[r²SCAN on r²SCAN+rVV10 geometries] bare Ru(0001), Hf atom (bonded to 4 N, and to 2 Ru of the surface) of intact adsorbed Hf(NEt2)4, coverage 0.63 per nm²: ground-state Bader charge of Hf = 2.20 e, Bader atomic charge q(Hf) in the core-hole final state, hole charge counted = 1.99 e, gain in QTAIM electron population of the adsorbate due to the core hole (exaggerates the charge transfer) = 0.97
[hybrid DFT (HSE06)] an O vacancy near the interface of SiO2 on the polar faces of 4H-SiC (model 3), 3.8 Å into the amorphous SiO2 from interface 1, the Si face, (0001), of 4H-SiC against SiO2, at a site bonded to 2 Si (remark: one site in one model; includes a wider rearrangement of the stack; the carrier is trapped on other atoms nearby; its rebonding leaves an atom further out short of a bond; not converged with the cell's size; this method missed its lab check): U_eff = E(q+1) + E(q−1) − 2E(q) at q = +1 = -1.04 eV
[r²SCAN+rVV10] HBr-covered Si(100), 6.8 molecules/nm² adsorbed on the clean p(2×2) buckled-dimer reconstruction, in-plane supercell area: 1.18 nm2 (remark: a rebuilt layer, which a real surface needn't reach): ⟨q_Bader⟩, added H, CN_Si = 1 = -0.66 e, average H–Si distance for added H with 1 bonded Si neighbours = 1.481 Å
[hybrid DFT (HSE06)] monoclinic gallium(III) oxide, Cl_O-N_O, charge +1, spin 1/2, on the O site with 3 Ga at a mean 1.91 Å and the O site with 3 Ga at a mean 1.87 Å, about C1 symmetry, nucleus: Ga with 1 N at 1.93 Å, 4 O at 1.93 to 2.12 Å and 1 Cl at 2.41 Å, 1.93 Å from the atom with the most spin (remark: the isotropic part lacks core polarization): smallest-magnitude principal value of the ⁶⁹Ga hyperfine tensor = -123 MHz, middle principal value of A(⁶⁹Ga) by magnitude = -128 MHz, ⁶⁹Ga principal hyperfine coupling constant (largest in magnitude) = -130 MHz
[DFT (r2SCAN)] rhombohedral InGaZnO4 (R3m) with Pb substituting for 11.1% of the Ga (1.4×10²¹ dopants per cm³), Ga/Zn layer-ordered crystal, periodic neutral dopants, pristine r2SCAN cell, no SOC (remark: not checked against measurements; its carriers are neither clearly free nor bound): computed ε̄_s(maj) − EV of the in-gap Pb s level, majority spin = 1.45 eV, computed bottom of the majority-spin lead s level in the gap above the valence band edge = 1.33 eV, computed top of the majority-spin-channel Pb s defect band in the gap, referenced to the VBM = 1.54 eV, percent occupancy of the majority-spin Pb s level in the forbidden gap = 96 %, percentage of the majority-spin Pb s in-gap level residing on the Pb atom = 33 %
[r²SCAN+rVV10 on rev-vdW-DF2 geometries] pristine (110) face of RuAl, ordered monolayer of the sulfonic acid C4H10O3S (R-SO3H → RSO3* + ½ H2, R = butyl), 3.19 molecules per square nanometre, with 2 in the computational cell (remark: not checked against measurements; r2SCAN+rVV10's magnetism here may be an artefact): monolayer formation energy per molecule from the uncoated substrate and the vapor (negative values favorable) = -2.06 eV, surface work function prior to functionalisation = 4.81 eV
[RPBE on r²SCAN geometries] cubic zirconium carbide (Fm-3m), scandium diffusion via vacancies, replacing zirconium, with a zirconium-site vacancy as its partner (remark: the same calculation in r2SCAN missed its lab check; a lower path may be missing): activation energy of diffusion at a fixed vacancy concentration = 4.44 eV
[HSE06 ΔSCF on r²SCAN geometries] non-crystalline Ga-Zn oxide of metal composition Ga:Zn = 1:1, O atom (neighbours Ga at 1.81 Å (which has 4 O), Zn at 1.85 Å (4 O), Zn at 1.91 Å (4 O)), defect-free quenched configuration #8 (remark: not checked against measurements; a learned potential made the glass): O 1s core-level shift (CLS) from the mean O binding energy in the pristine film = -0.34 eV